{"compound": "single-electron reduction [WO2Cl(OH)(H2O)2] → [WOCl(OH)3(H2O)]⁻ in aqueous solution", "method": "PBE0-D3(BJ)/SMD//B3LYP-D4 with 12 explicit outer waters", "remark": "the method's mean absolute error on like measurements is 0.19 V", "standard reduction potential vs. SHE [V]": -0.49}